{"compound": "WSeTe on ZrSe2", "method": "r2SCAN+rVV10", "remark": "unreliable, as it has next to no gap", "Eb [meV Å⁻²]": 16.2, "interlayer separation [angstrom]": 3.67, "interface dipole (ID) [eV]": -0.444}
{"compound": "SnO/MoTeS heterobilayer", "method": "r2SCAN+rVV10", "Eb [meV Å⁻²]": 14.5, "interlayer separation [angstrom]": 3.55, "interface dipole (ID) [eV]": -0.277}
{"compound": "CaI₂/GaGeTe heterobilayer", "method": "r2SCAN+rVV10", "Eb [meV Å⁻²]": 9.32, "interlayer separation [angstrom]": 3.91, "interface dipole (ID) [eV]": -0.0478}
{"compound": "PbO/MoSe₂ heterobilayer", "method": "r2SCAN+rVV10", "Eb [meV Å⁻²]": 13.7, "interlayer separation [angstrom]": 3.64, "interface dipole (ID) [eV]": -0.225}
{"compound": "Ca(OH)2 on ZrSSe", "method": "r2SCAN+rVV10", "Eb [meV Å⁻²]": 12.2, "interlayer separation [angstrom]": 2.37, "interface dipole (ID) [eV]": -0.228}
{"compound": "MoSe₂/ZrNI heterobilayer", "method": "r2SCAN+rVV10", "Eb [meV Å⁻²]": 15.9, "interlayer separation [angstrom]": 3.68, "interface dipole (ID) [eV]": 0.0750}
{"compound": "WSe₂/W₀.₅Mo₀.₅Se₂ heterobilayer", "method": "r2SCAN+rVV10", "Eb [meV Å⁻²]": 17.5, "interlayer separation [angstrom]": 3.55, "interface dipole (ID) [eV]": -0.0213}
{"compound": "WTe₂/W₀.₂₅Mo₀.₇₅S₂ heterobilayer", "method": "r2SCAN+rVV10", "Eb [meV Å⁻²]": 17.7, "interlayer separation [angstrom]": 3.64, "interface dipole (ID) [eV]": -0.119}
{"compound": "GaSe/HfSe₂ heterobilayer", "method": "r2SCAN+rVV10", "Eb [meV Å⁻²]": 13.0, "interlayer separation [angstrom]": 3.51, "interface dipole (ID) [eV]": -0.0715}
{"compound": "PbFI/PdSe₂ heterobilayer", "method": "r2SCAN+rVV10", "Eb [meV Å⁻²]": 11.3, "interlayer separation [angstrom]": 3.51, "interface dipole (ID) [eV]": -0.138}
{"compound": "BiTeCl/WSi₂N₄ heterobilayer", "method": "r2SCAN+rVV10", "remark": "unreliable, as it has next to no gap", "Eb [meV Å⁻²]": 13.7, "interlayer separation [angstrom]": 3.22, "interface dipole (ID) [eV]": 0.0621}
{"compound": "W₀.₅Mo₀.₅Te₂/PtSe₂ heterobilayer", "method": "r2SCAN+rVV10", "Eb [meV Å⁻²]": 16.2, "interlayer separation [angstrom]": 3.65, "interface dipole (ID) [eV]": -0.197}
{"compound": "PtSSe on WSi2N4", "method": "r2SCAN+rVV10", "Eb [meV Å⁻²]": 17.5, "interlayer separation [angstrom]": 3.41, "interface dipole (ID) [eV]": 0.159}
{"compound": "TiNBr on PbFI", "method": "r2SCAN+rVV10", "Eb [meV Å⁻²]": 9.91, "interlayer separation [angstrom]": 3.63, "interface dipole (ID) [eV]": 0.0590}
{"compound": "arsenene/MgAl₂Se₄ heterobilayer", "method": "r2SCAN+rVV10", "Eb [meV Å⁻²]": 11.0, "interlayer separation [angstrom]": 3.89, "interface dipole (ID) [eV]": 0.0660}
{"compound": "YOI on Bi2Te2S", "method": "r2SCAN+rVV10", "Eb [meV Å⁻²]": 11.7, "interlayer separation [angstrom]": 3.82, "interface dipole (ID) [eV]": -0.0934}
{"compound": "PtTeSe/Bi₂Se₃ heterobilayer", "method": "r2SCAN+rVV10", "Eb [meV Å⁻²]": 15.0, "interlayer separation [angstrom]": 3.25, "interface dipole (ID) [eV]": 0.0750}
{"compound": "PdS2 on HfSSe", "method": "r2SCAN+rVV10", "Eb [meV Å⁻²]": 14.9, "interlayer separation [angstrom]": 3.24, "interface dipole (ID) [eV]": -0.0659}
{"compound": "PtSe₂/WSi₂N₄ heterobilayer", "method": "r2SCAN+rVV10", "Eb [meV Å⁻²]": 16.9, "interlayer separation [angstrom]": 3.42, "interface dipole (ID) [eV]": 0.171}
{"compound": "MoTeS on PtTeS", "method": "r2SCAN+rVV10", "Eb [meV Å⁻²]": 16.9, "interlayer separation [angstrom]": 3.22, "interface dipole (ID) [eV]": -0.123}
{"compound": "SnS₂/ZrNCl heterobilayer", "method": "r2SCAN+rVV10", "Eb [meV Å⁻²]": 12.3, "interlayer separation [angstrom]": 3.40, "interface dipole (ID) [eV]": 0.0313}
{"compound": "W₀.₂₅Mo₀.₇₅S₂/HfSSe heterobilayer", "method": "r2SCAN+rVV10", "Eb [meV Å⁻²]": 15.9, "interlayer separation [angstrom]": 3.39, "interface dipole (ID) [eV]": -0.0139}
{"compound": "PtSSe/HfS₂ heterobilayer", "method": "r2SCAN+rVV10", "Eb [meV Å⁻²]": 14.4, "interlayer separation [angstrom]": 3.39, "interface dipole (ID) [eV]": -0.0628}
{"compound": "MoSTe/MoTe₂ heterobilayer", "method": "r2SCAN+rVV10", "Eb [meV Å⁻²]": 17.4, "interlayer separation [angstrom]": 3.94, "interface dipole (ID) [eV]": -0.0551}